| Crystal | Symmetry | Case | Theory | Remark | Result |
|---|---|---|---|---|---|
| one tungsten atom incorporated on the cobalt sublattice of CoSi at 0.9 Å below the Co/Si-terminated (100) face | - | - | BEEF-vdW on rescaled rev-vdW-DF2 geometries | the same calculation in rev-vdW-DF2 missed its lab check on pure metals | segregation energy ΔE_seg referenced to a like site 4.3 Å beneath the surface (negative values favour this site) -0.81 eV |
| the Σ53 (950)[001] symmetric tilt grain boundary in bcc Mo | - | - | DFT (r2SCAN) | - | radius of the largest interstitial hole, to the nearest nucleus 2.09 Å |
| free-standing (011) slab of polar orthorhombic (Pca21) ZrO2 with 8 cation layers | - | ε_biaxial = -3%, bare slab, polar axis ∥ [001], +/− faces defined by as-cut P | HSE06 on r²SCAN+rVV10 geometries | not checked against measurements | E_rel of the parent bulk at equal strain (ref. unstrained bulk m-phase, P21/c) 129.7 meV per cation |
| amorphous Si3N4 with 4.3 NH2 and 4.3 NH per nm² | - | reaction Mo(NtBu)2(NMe2)2 → MoC12H30N4* (in which the surface's N-Si bond parts; Mo(NtBu)2(NMe2)2 = bis(tert-butylimido)bis(dimethylamido)molybdenum), 2.33 nm² cell, gas at 10 Pa | transition-state theory on HSE06-D3(BJ)//r²SCAN+rVV10 | r2SCAN+rVV10 missed its lab check on sticking probabilities; its edge-sharing tetrahedra may be unusually reactive; one patch of a glass that a learned potential made; other bonds change too; the slab has a lower form; with estimated vibrations | log10 of the site-normalized net reaction rate in s⁻¹ at 150 °C, with competing channels neglected -7.3; log10 of the site-normalized net reaction rate in s⁻¹ at 250 °C, with competing channels neglected -6.9; log10 of the site-normalized net reaction rate in s⁻¹ at 350 °C, with competing channels neglected -6.6; log10 of the site-normalized net reaction rate in s⁻¹ at 450 °C, with competing channels neglected -6.4 |
| amorphous In-Ga-Zn-O (In:Ga:Zn = 4:1:1) | - | O atom (bonded to 2 In and 1 Zn; 3.17 Å from the defect) at interstitial H (charge -1; as H on metal; nearest metals In at 1.8 Å, In at 2.1 Å, Zn at 2.2 Å, Zn at 2.8 Å and Ga at 3.0 Å) | LAK on r²SCAN geometries | such values missed their lab check; a learned potential made the glass; the structure isn't a minimum in HSE06; usually not the lowest form at this charge | ¹⁷O quadrupolar coupling constant C_Q 1.93 MHz |
| amorphous In-Ga-Zn oxide (In:Ga:Zn = 1:1:2) | - | Ga atom (bonded to 4 O; 3.55 Å from the defect) at an O vacancy holding one H (charge +1; as H on metal; the missing O was bonded to 1 In, 1 Ga and 2 Zn; nearest metals In at 2.0 Å, Zn at 2.3 Å, Zn at 2.4 Å, Ga at 2.7 Å and Zn at 3.5 Å) | DFT (r2SCAN) | such values missed their lab check; a learned potential made the glass; includes a lasting rearrangement of the glass | ⁷¹Ga quadrupole coupling C_Q (eQV_zz/h) 12.0 MHz; asymmetry parameter η of the electric field gradient tensor 0.83 |
| amorphous In-Ga oxide (In:Ga = 1:5) | - | Ga atom (bonded to 5 O; 3.10 Å from the defect) at interstitial H (charge -1; as H on metal; nearest metals Ga at 1.7 Å, In at 2.3 Å, Ga at 2.5 Å, In at 2.8 Å and In at 3.1 Å) | DFT (r2SCAN) | such values missed their lab check; a learned potential made the glass; usually not the lowest form at this charge | ⁷¹Ga quadrupole coupling C_Q (eQV_zz/h) 11.0 MHz; asymmetry parameter η of the electric field gradient tensor 0.22 |
| S substituting for Al at the coincidence interface of Al-terminated θ-CuAl2(001) with Ti(0001) | - | 1.08 nm² of interface per solute atom, supercell with 3:15 surface cells, rotation angle 15°, in-plane strains in Ti of 0.1% and -3.6% | DFT (r2SCAN) | this method missed its lab check; an idealized interface, with no sites tried inside the Ti; the partner has distorted; a lower, rearranged form isn't counted; the host has moments that may be an artifact; the interface was relaxed in a higher electronic state; the conductor would break within itself first | Rice-Wang strengthening energy per solute atom (positive = strengthening, negative = embrittling), solute remaining on the CuAl2 surface -0.26 eV; ΔW_sep (solute on the CuAl2 fracture surface) -0.04 J m-2 |
| fluorinated (-111)-oriented slab of monoclinic HfO2 with 18.3 × 10¹⁴ fluorine atoms per cm² | - | ligand transfer F* + SiCl4 → Cl* + SiFCl3, which hands Cl to a top Hf atom (originally bonded to 5 F and 3 O), surface unit cell of 1.31 nm² | ωB97M-V//r²SCAN+rVV10 | not checked against measurements; the starting site has a lower form; the surface is metastable, as it has a lower form | E_ads of the reactant prior to reaction (more negative = stronger binding) -0.50 eV; reaction energy before product desorption, relative to the separated reactants -0.26 eV; overall reaction energy for the lowest-energy surface structure found, separated reactants to separated products -0.14 eV |
| Y3Ge4 | Cmcm | r2SCAN structure, axes a < b < c | hybrid DFT (HSE06) | - | (ρ₀λ)_a, constant mean free path 24.4 ×10⁻¹⁶ Ω m²; ρ₀λ product along b (constant mean free path approximation) 39.4 ×10⁻¹⁶ Ω m²; ρ₀λ product along c (constant mean free path approximation) 27.3 ×10⁻¹⁶ Ω m²; resistivity scaling figure of merit ρλ (constant-λ approximation, from orientation-averaged σ) 29.1 ×10⁻¹⁶ Ω m² |
| OH-terminated amorphous SiO2 (4.1 OH nm⁻²) | - | reaction O-H* + AlMe2(OiPr) → O-AlMe(OiPr)* + CH4 (AlMe2(OiPr) = isopropoxodimethylaluminium) at a full inhibitor layer of (dimethylamino)trimethylsilane (bound by SiMe3(NMe2) + H* → SiC3H9* + C2H7N; 2.8 per nm²), 1.45 nm² surface unit cell | r²SCAN+rVV10 | not checked against measurements; one patch of a glass that a learned potential made; the slab has a lower form | ΔETS (vs. separated reactants) 0.22 eV; energy barrier with respect to the adsorbed state 0.89 eV; TS energy on the inhibited surface relative to that on the uninhibited surface, each at its best site 1.44 eV; reaction energy before product desorption, relative to the separated reactants -2.20 eV; ΔEr for non-interacting reactants going to non-interacting products -2.03 eV |
| gaseous BMe2(NMe2) | - | name: (dimethylamino)dimethylborane | ωB97M-V without VV10//ωB97X-D3(BJ) | - | molecular dipole moment 1.23 D |
| O-precovered Ru(0001) (0.25 ML, hcp sites, 2×2) | - | Si atom (in Cl4Si2; bonded to 2 Cl and Si, and to O of the surface) of reacted Si2Cl6 (split into Cl4Si2 (on O and Ru) and 2 × Cl (on Ru)), surface concentration Γ = 0.99 nm⁻² | PBEsol ΔSCF on r²SCAN+rVV10 geometries | its lab check passed, but had no case like this; other products may be lower | Fermi-referenced Si 2p3/2 XPS binding energy calibrated to a single measured peak 101.33 eV |
| Si(110):H (1 H per top Si) | - | etch step (*Si)(*SiH)2SiH + H2(g) → (*Si)(*SiH)SiH2 + *SiH2 (H2 breaking the Si-Si chain bond), 1.25 nm² supercell | r²SCAN+rVV10 | not checked against measurements | E_ads = E(surface + reactant) − E(surface) − E(reactant) -0.03 eV; reaction energy from separated reactants to product 0.82 eV |
| clean W(110) surface | - | reaction Hf(NMe2)4 → Hf(NMe2)3* + NMe2* (Hf(NMe2)4 = tetrakis(dimethylamido)hafnium) at a full inhibitor layer of thiophene (bound by thiophene → C4H4S*; 2.7 per nm²), 1.48 nm² surface unit cell | r²SCAN+rVV10 | not checked against measurements | ΔETS (vs. separated reactants) 0.61 eV; energy barrier with respect to the adsorbed state 1.60 eV; TS energy on the inhibited surface relative to that on the uninhibited surface, each at its best site 4.20 eV |
| pristine am-InGaZnO4 surface | - | Cl atom (bonded to Cl, and to O of the surface) of intact adsorbed Cl2, surface concentration Γ = 0.86 nm⁻² | PBEsol ΔSCF on r²SCAN+rVV10 geometries | not checked against measurements; one small patch, and a learned potential made the glass; partly dissociated, with a bond stretched by over 18%; at best metastable, as a reacted form is lower; less sure, as electrons probably drifted into a level that the hole pulls down | Cl 2p3/2 core-level shift with respect to Cl bound to another Cl in gaseous Cl2 -1.80 eV |